At the HSE06 on r2SCAN+rVV10 geometries level, a 6-layer stack of WSe2 in AbA BcB CaC BcB CaC AbA stacking (sites lettered from the bottom, anions in capitals) (remark: not checked against measurements) shows a share of the CBM partial charge density in layer 5 from the bottom of 12 % and a share of the CBM partial charge density in layer 6 from the bottom of 3 %.
At the rev-vdW-DF2 level, an ordered monolayer of the carboxylic acid C13H10O2 (R-COOH → RCOO* + H*, R = biphenyl-4-yl, H* on a surface anion) on uncoated rutile-phase SnO2(110) (3.11 molecules/nm², 2 per cell) (remark: sensitive to the slab's thickness) shows an avg. no. of bonds to substrate of 1.5 per molecule and an average adsorbate–substrate bond length d(O–Sn) of 2.14 angstrom.
According to DFT-HSE06, a Si antisite on the Hf site adjacent to a Si antisite on the Hf site in HfSiO4 in I4_1/amd (charge +1, spin 1/2, about C1 symmetry, nucleus: Hf with 8 O at 1.98 to 2.35 Å, 2.35 Å from the atom with the most spin) has a net spin within the atom's Voronoi cell of -0.008 electrons, a spin-up minus spin-down p occupation in the atom's PAW sphere of -0.001 electrons and a d-projected spin magnetization within the atom's PAW sphere of -0.008 electrons.
According to DFT-r2SCAN, a Ga atom (bonded to 4 O; 3.03 Å from the defect) at interstitial H (charge -1; as a hydroxyl; nearest metals Ga at 2.6 Å, In at 2.7 Å, In at 2.7 Å, In at 2.8 Å and Ga at 3.0 Å) in amorphous In-Ga oxide (In:Ga = 2:1) (remark: such values missed their lab check; a learned potential made the glass; it may ionize in a larger cell; metals trap two of the electrons, and in HSE06 such forms are almost never as stable as charge +1; the sign means little, as η is near 1) has a ⁷¹Ga quadrupolar coupling constant C_Q of 9.0 MHz and a η (EFG) of 1.
At the RPBE at r2SCAN's lattice level, a Si substitutional on Y adjacent to a vacant O site in C-type Y2O3 (charge state +2, C1 symmetry) shows a mean Si–O distance (defect Si to 4 O neighbours) of 1.698 angstrom.
At the B2GP-PLYP-D3(BJ)//ωB97X-D3(BJ) level, the gas-phase dissociation Sc(NEtMe)2(OH) → Sc(NEtMe)(OH) + NEtMe (remark: not checked against measurements) shows a bond strength (BDE, 0 K) of 3.78 eV.
At the HSE06 ΔSCF on r2SCAN+rVV10 geometries level, a C atom (bonded to 3 H and C; one of 2 alike) of intact adsorbed Ru(EtCp)2 on surface-hydroxylated m-ZrO2(-111) (4.5 OH_br/nm²) (adsorbate coverage of 0.75 per nm²) (remark: not checked against measurements) shows a core-level C 1s binding-energy shift (relative to C bonded to 3 H and C in gaseous Ru(EtCp)2) of -0.39 eV.
According to HISS, a Ge dangling bond back-bonded to three Ge atoms near the Al2O3/Ge(001) interface (0.7 Å into the Ge from interface 1, the upper (001) face of Ge against Al2O3, total charge 0, reaction: Ge-H + H2O → Ge-OH + H2) (remark: one path at one site in one model; an end point may not be fully relaxed; more than one step, with one saddle converged; not checked against measurements) has an ETS − [E(neutral passivated site) + E(H2O, gas)] of 1.79 eV.
According to DFT-r2SCAN, Si diffusion along the (11-22)[1-100] symmetric tilt grain boundary in hcp Ru (remark: this method missed its lab check) has a ΔE_sub of Si relative to the most stable Si state there of 0.00 eV, a relative energy of the substitutional Si–vacancy pair on Ru sites, referenced to the most stable Si state there of 1.98 eV and an E(Si interstitial or interstitialcy) − E(most stable Si state there) of 1.69 eV.
At the LC-ωPBE-D3(BJ)/SMD//B3LYP-D4 level, the B-O bond-breaking step in the etching of borosilicate glass by aqueous H3PO4 + H3O⁺ (cluster model B(OH)2-OSi(OH)3) (associative mechanism, 3 additional explicit waters, preformed etchant complex at 1 mol/L) (remark: this method missed its lab check) shows a Gibbs energy change ΔG for forming the prereaction complex from the separated reactants at 25 °C of 22.2 kJ/mol, a Gibbs free energy of the first transition state (B-O bond formation) relative to the separated reactants at 25 °C of 55.4 kJ/mol, a relative Gibbs energy of intermediate 1 (adduct, 25 °C, separated reactants = 0) of 36.3 kJ/mol, a second-intermediate free energy referenced to the free reactants (adduct, 25 °C) of 60.9 kJ/mol and a Gibbs energy ΔG of the post-reactive complex relative to the reactants at infinite separation (25 °C) of 44.0 kJ/mol.
According to HSE06 on r2SCAN geometries, an O atom (bonded to 2 In, 1 Ga and 1 Zn at 1.85 to 2.41 Å) in a-InGaZnO (In:Ga:Zn = 2:1:3) (melt-quench model no. 4, without defects) (remark: such values missed their lab check; a learned potential made the glass) has a C_Q(¹⁷O) of 2.77 MHz.
According to DFT-r2SCAN, Ti on Cu's site in amorphous Cu50Ta50 (mean over sites) (remark: not checked against measurements; a learned potential made the glass; only 1 site gave a value; sites were chosen for an easy hop of the host's atom) has a binding energy to a neighboring Cu vacancy (positive = attractive) of -0.16 eV.